Calculated properties

Compound & Space group & System & Theory & Remark & Result \\
\hline
PtSnTa6 & Pm-3 & neutral Pt on the Sn site (PtSn), 32 atoms per supercell & r2SCAN & - & D(E) averaged from about 0.4 eV below to about 0.4 eV above E_F 0.937 states/eV per atom \\
Hf3MnSn2Zr3 & P-62m & - & HSE12s & - & D(E) averaged from about 0.4 eV below to about 0.4 eV above E_F 0.752 states/eV per atom \\
Pt2SSe7Ti2 & P3m1 & - & mBEEF & - & D(E) averaged from about 0.4 eV below to about 0.4 eV above E_F 0.300 states/eV per atom \\
Mn2Ni5Si & Pbam & - & TM & - & D(E) averaged from about 0.4 eV below to about 0.4 eV above E_F 0.522 states/eV per atom; near-E_F spin polarization -12.34 %; largest atomic spin magnetic moment 3.394 μB \\
S4TaZr & P2/m & neutral native Ta interstitial (Ta_i), 24 atoms per supercell & rVV10 & - & D(E) averaged from about 0.4 eV below to about 0.4 eV above E_F 0.519 states/eV per atom \\
Ta2CrB2 & P4/mbm & - & HISS & - & D(E) averaged from about 0.4 eV below to about 0.4 eV above E_F 0.158 states/eV per atom \\
YAu3 & Pmmn & Zn substituting for Au (site 1 of 2), 1 in 24 & HSE06 & - & D(E) averaged from about 0.4 eV below to about 0.4 eV above E_F 0.305 states/eV per atom \\
CoSiGe & P4/nmm & - & r2SCAN & - & D(E) averaged from about 0.4 eV below to about 0.4 eV above E_F 0.383 states/eV per atom \\
Mg2ScZn & P4mm & - & MS-PBEl & - & D(E) averaged from about 0.4 eV below to about 0.4 eV above E_F 0.648 states/eV per atom \\
Ca6Zn5Sn & Immm & - & BEEF-vdW & - & D(E) averaged from about 0.4 eV below to about 0.4 eV above E_F 0.589 states/eV per atom \\
Ba2MgAu4Ge3 & P-4m2 & neutral Mg interstitial, 30-atom cell & r2SCAN+SOC & - & D(E) averaged from about 0.4 eV below to about 0.4 eV above E_F 0.367 states/eV per atom \\
MnNi14As & P4/mmm & - & SOGGA11 & - & D(E) averaged from about 0.4 eV below to about 0.4 eV above E_F 1.532 states/eV per atom; near-E_F spin polarization -28.46 %; largest atomic spin magnetic moment 2.989 μB \\
Al3Ca3Ge2Zn & P-62m & - & OFR2 & - & D(E) averaged from about 0.4 eV below to about 0.4 eV above E_F 0.309 states/eV per atom \\
Ta2Ru3Pd3 & Pmmm & Ni substituting for Pd (next to 2 Pd, 6 Ru and 4 Ta), 1 in 12 & r2SCAN & - & D(E) averaged from about 0.4 eV below to about 0.4 eV above E_F 0.686 states/eV per atom \\
Al5Ba3SnSr2 & P-6m2 & neutral vacant Sr site (VSr), 33 atoms per supercell & PBEsol & - & D(E) averaged from about 0.4 eV below to about 0.4 eV above E_F 0.522 states/eV per atom \\
AlRh11Ta4 & I4/mmm & - & MS-B86bl & - & D(E) averaged from about 0.4 eV below to about 0.4 eV above E_F 0.467 states/eV per atom \\
L12 TiCo3 & Pm-3m & Sc substituting for Ti, 1 in 8 & OFR2 & - & D(E) averaged from about 0.4 eV below to about 0.4 eV above E_F 1.021 states/eV per atom; near-E_F spin polarization -63.04 %; total spin magnetic moment of the cell 22.36 μB; largest atomic spin magnetic moment 1.131 μB \\
barium silicide (BaSi2) & C2/m & Ge substitutional on Si (GeSi) (site 2 of 2), 1 out of 16 & r2SCAN & doubtful: the average over energy may be far from the value at the Fermi level itself, and can even change the other way & D(E) averaged from about 0.4 eV below to about 0.4 eV above E_F 0.358 states/eV per atom \\
Ba3O9Ru2Zr & P63/mmc & - & HSE06 & - & D(E) averaged from about 0.4 eV below to about 0.4 eV above E_F 0.328 states/eV per atom \\
TiCuNiAl & F-43m & - & r2SCAN & - & D(E) averaged from about 0.4 eV below to about 0.4 eV above E_F 0.489 states/eV per atom \\
Sn3Ge8Si3 & Cm & - & optB88-vdW & - & D(E) averaged from about 0.4 eV below to about 0.4 eV above E_F 0.082 states/eV per atom \\
IrMgZn & C2/m & neutral Ir on the Mg site (IrMg), 36 atoms per supercell & r2SCAN & - & D(E) averaged from about 0.4 eV below to about 0.4 eV above E_F 0.524 states/eV per atom \\
C15 HfFe2 & Fd-3m & - & HSE06 & - & D(E) averaged from about 0.4 eV below to about 0.4 eV above E_F 0.295 states/eV per atom; near-E_F spin polarization 48.07 %; largest atomic spin magnetic moment 2.935 μB \\
CN6Nb4Ta3 & I4mm & Sb substitutional on Nb (SbNb) (site 3 of 4), 25% Sb substitution & HISS & - & D(E) averaged from about 0.4 eV below to about 0.4 eV above E_F 0.323 states/eV per atom \\